We ran DD-RSH-CAM on interstitial B in In3AlAs4 in P-43m (an ordered alloy) and found that its dNN(B–As) at q = +3 is 2.07 Å and its dNN(B–As) at q = +1 is 1.85 Å.